{"compound": "Al₃ScGe₂Se₂", "space_group": "I4/mmm", "method": "SevenNet-0 (machine-learned potential)", "remark": "doubtful", "mixing energy relative to Sc₂GeSe and Al₂GeSe in the P4/mmm structure [meV/atom]": 71.09}